First-principles data

| compound | symmetry | system | functional | remark | result |
|---|---|---|---|---|---|
| CaLaCu$_3$ | #63 | (010) face | the study of adsorption in HSE06 (starting from r2SCAN's structures) | - | ΔE_H* (HSE06) -0.465 eV |
| wurtzite CdS | - | (11$\bar{2}$0) face | the study of adsorption in HSE06 (starting from r2SCAN+rVV10's structures) | at this coverage | ΔE_H* (HSE06) 1.45 eV |
| Nb$_4$As$_3$ | #63 | (001) face | the study of adsorption in HSE06 (starting from r2SCAN's structures) | - | ΔE_H* (HSE06) -0.95 eV |
| Ni$_{14}$ZnSi | #139 | (111) face | the study of adsorption in HSE06 (starting from r2SCAN's structures) | - | ΔE_H* (HSE06) -0.77 eV; ΔE_S* (HSE06) -1.705 eV; HSE06 adsorption energy of H relative to that of S 0.93 eV |
| Mg$_2$ZnO$_3$ | #71 | (130) face | the study of adsorption in HSE06 (starting from r2SCAN's structures) | - | ΔE_H* (HSE06) 1.372 eV |
| ScZr$_4$N$_4$ | #87 | (310) face | the study of adsorption in HSE06 (starting from r2SCAN's structures) | - | ΔE_H* (HSE06) -0.62 eV |
| Cs$_2$PtC$_2$ | #164 | (10$\bar{1}$0) face | the study of adsorption in HSE06 (starting from r2SCAN's structures) | - | ΔE_H* (HSE06) 0.50 eV |
| MgGeAs$_2$ | #122 | (110) face | the study of adsorption in HSE06 (starting from r2SCAN+rVV10's structures) | - | ΔE_H* (HSE06) 0.09 eV |
| HfNb$_3$C$_4$ | #221 | (100) face | the study of adsorption in HSE06 (starting from r2SCAN's structures) | on one of two sides that nearly tie | ΔE_H* (HSE06) 0.096 eV |
| thortveitite-type Cd$_2$As$_2$O$_7$ | - | (110) face | the study of adsorption in HSE06 (starting from r2SCAN's structures) | - | ΔE_H* (HSE06) 0.638 eV |
| Re$_2$B$_3$ | #194 | (10$\bar{1}$0) face | the study of adsorption in HSE06 (starting from r2SCAN's structures) | - | ΔE_H* (HSE06) -1.032 eV; energy of adsorption of CO from the Heyd–Scuseria–Ernzerhof (HSE06) functional -2.59 eV; HSE06 adsorption energy difference E$_{ads}$(H) − E$_{ads}$(CO) 1.56 eV |
| Cs$_2$SiSe$_4$ | #12 | (11$\bar{1}$) face | the study of adsorption in HSE06 (starting from r2SCAN's structures) | - | ΔE_H* (HSE06) 0.84 eV |
| ZrRuSi | P-62m | (0001) surface | the study of adsorption in HSE06 (starting from r2SCAN's structures) | - | ΔE_H* (HSE06) -1.186 eV |
| Cu$_2$CdSiTe$_3$Se | #8 | (010) face | the study of adsorption in HSE06 (starting from r2SCAN+rVV10's structures) | at this coverage | ΔE_H* (HSE06) 0.63 eV |
| LiIrB | #70 | (111) face | the study of adsorption in HSE06 (starting from r2SCAN's structures) | on one of two sides that nearly tie | ΔE_H* (HSE06) -1.38 eV; HSE06 adsorption energy of H relative to that of S 1.11 eV |
| YRh$_3$Sb | #107 | (001) face | the study of adsorption in HSE06 (starting from r2SCAN's structures) | - | ΔE_H* (HSE06) -0.952 eV |
| Pd$_5$Ge | #12 | (023) face | the study of adsorption in HSE06 (starting from r2SCAN's structures) | - | ΔE_H* (HSE06) -0.67 eV; ΔE_S* (HSE06) -1.398 eV; HSE06 adsorption energy of H relative to that of S 0.73 eV |
| BaCoO2 | P3121 | (01-12) surface | the study of adsorption in HSE06 (starting from r2SCAN's structures) | - | ΔE_H* (HSE06) -0.22 eV |
| YNi$_4$In$_6$ | #121 | (110) face | the study of adsorption in HSE06 (starting from r2SCAN's structures) | - | ΔE_H* (HSE06) -0.82 eV; energy of adsorption of CO from the Heyd–Scuseria–Ernzerhof (HSE06) functional -2.132 eV; HSE06 adsorption energy difference E$_{ads}$(H) − E$_{ads}$(CO) 1.32 eV |
| half-Heusler MgNiSb | - | (110) face | the study of adsorption in HSE06 (starting from r2SCAN's structures) | - | ΔE_H* (HSE06) -0.48 eV |
| HfTa2N | P4/nmm | (110) surface | the study of adsorption in HSE06 (starting from r2SCAN's structures) | - | ΔE_H* (HSE06) -1.296 eV |
| Hf$_4$C$_2$O | #12 | (100) face | the study of adsorption in HSE06 (starting from r2SCAN's structures) | - | ΔE_H* (HSE06) -1.50 eV |
| Hf$_4$BN$_2$ | #12 | (001) face | the study of adsorption in HSE06 (starting from r2SCAN's structures) | - | ΔE_H* (HSE06) -1.484 eV |
| Cs$_2$NbSeBr$_5$ | #107 | (100) face | the study of adsorption in HSE06 (starting from r2SCAN+rVV10's structures) | - | ΔE_H* (HSE06) 0.08 eV |